Calculations on K2Se3Si (space group P-1, No. 2) with r2SCAN+rVV10 yield a density ρ of 3.17 g/cm3, an E_compound − E_competing phases of -19 meV/atom and an atomisation energy per atom of 3.59 eV atom⁻¹.